Calculated properties

Formula, Space group, Functional, net magnetization [μB/atom]
monoclinic TlLa2CuO6, "P2_1/c, monoclinic", r²SCAN, 0.00
orthorhombic Al2SiS, "Pna2_1, orthorhombic", r²SCAN, 0.00
orthorhombic MgV2O4, "Imma, orthorhombic", r2SCAN+U, 0.00
Th6ScHg3, P63mc, r²SCAN, 0.00